Simulation summary

formula, case, theory, remark, result
"slab model of the orthorhombic Pca21 HfO2 (010) surface (free-standing, 6 cation layers)", "c-axis polarization, NH-for-O substitution on both sides of the slab (2 per side, cell area 26 Å²)", one-shot HSE06 on r²SCAN+rVV10 orbitals and geometries, not checked against measurements; sensitive to the arrangement of H; the k-mesh can miss a band edge, E_vac − E_CBM(bulk) averaged over both faces 0.71 eV
a free-standing (101) film of 6 cation layers cut from tetragonal (P42/nmc) HfO2, "indexed on a 3.6 × 3.6 × 5.2 Å cell, bare, doped with 2 In for Hf and 1 O vacancy per 45 Å² cell, dopants in the middle layers", r²SCAN+rVV10, not checked against measurements; the doped film is only metastable; the k-mesh can miss a band edge, electron affinity E_ea of the termination with the higher vacuum energy 3.09 eV; theoretical electronic band gap (counting any surface states) 4.07 eV
"slab model of the orthorhombic Pca21 ZrO2 (101) surface (free-standing, 8 cation layers)", "c as the polar axis, biaxial strain of +1.5%, no adsorbates", HSE06 on r²SCAN+rVV10 geometries, not checked against measurements; it may have no barrier to the lower form; only metastable; the k-mesh can miss a band edge, electron affinity (positive polarization face) 1.97 eV; electron affinity (negative polarization face) 3.28 eV; theoretical electronic band gap (counting any surface states) 3.88 eV
M-phase (P21/c) Hf0.5Zr0.5O2 (101) film with 8 layers of metal ions and vacuum on both sides, "alternating planes of hafnium and zirconium, uptake of 3 H2O per 41 Å² cell on each face", one-shot HSE06 on r²SCAN+rVV10 orbitals and geometries, not checked against measurements; sensitive to the arrangement of H; the k-mesh can miss a band edge, E_vac − E_CBM(bulk) averaged over both faces 1.40 eV
isolated slab of 8 cation layers cleaved from bulk Fm-3m fluorite CeO2 parallel to (110), with 2 adsorbed HCl per face in a 42 Å² surface unit cell, r²SCAN+rVV10, not checked against measurements; sensitive to the arrangement of H; the k-mesh can miss a band edge, electron affinity from the bulk band edge for the surface with the higher vacuum level 5.63 eV; E_vac − E_CBM(bulk) at the face with the lower vacuum level 5.43 eV
freestanding rutile-type TiO2 (P42/mnm) nanosheet with (001) faces and a thickness of 10 cation layers, "2×2 supercell, 4 HF adsorbed on each surface per 84 Å² cell", one-shot HSE06 on r²SCAN+rVV10 orbitals and geometries, not checked against measurements; sensitive to the arrangement of H; one-shot gaps come out too wide in this compound; the k-mesh can miss a band edge, electron affinity χ (two-surface average) 4.24 eV; theoretical electronic band gap (counting any surface states) 4.13 eV
a free-standing (0001) film of 4 cation layers cut from hexagonal (P-3m1) La2O3, "indexed on a 3.9 × 3.9 × 6.1 Å cell, 2×2 cell, with 1 × (3 O replaced by 2 N) on each face per 53 Å² cell", r²SCAN+rVV10, not checked against measurements; the k-mesh can miss a band edge, E_vac − E_CBM(bulk) averaged over both faces 1.13 eV
free-standing slab model of the anatase (I41/amd) TiO2 (101) surface containing 6 cation layers, "2×1 cell, bare, 2 In on Ti sites and 1 O vacancy per 39 Å² cell, dopants in the outermost cation layer", one-shot HSE06 on r²SCAN+rVV10 orbitals and geometries, not checked against measurements; one-shot gaps come out too wide in this compound; the k-mesh can miss a band edge, electron affinity of the surface near the dopants 3.64 eV; depth of the conduction band minimum below the vacuum level of the far face 4.24 eV; theoretical electronic band gap (counting any surface states) 4.15 eV